1. post-reactive complex for NbF5 + Ga(CH3)3 → Nb(CH3)F4 + Ga(CH3)2F (ligand exchange, gas phase), spin-zero state: ωB97X-D3(BJ) r(Nb–F) of the scissile bond 2.10 Å, Mayer bond order of the Nb–F bond broken in the reaction 0.44, r(Ga–C) of the scissile bond 4.52 Å, Mayer bond order of the Ga–C bond broken in the reaction 0.00, Nb–C separation for the bond created by the reaction 2.12 Å, Nb-C Mayer bond order (bond formed by the reaction) 1.14